formula	symmetry	case	functional	result
RbNa2As	Fm-3m	-	AM05	lowest q = 0 optical phonon frequency ν_opt (minus sign if imaginary) 76.46 cm⁻¹
strontium aluminum tantalate	Fm-3m, No. 225	lattice fixed to that of Ba2AlTaO6	r2SCAN meta-GGA	lowest q = 0 optical phonon frequency ν_opt (minus sign if imaginary) 68.70 cm⁻¹; mean electronic dielectric constant ε∞ 4.006; directionally averaged long-wavelength refractive index 2.002; optical anisotropy Δn (ne − no) 0.000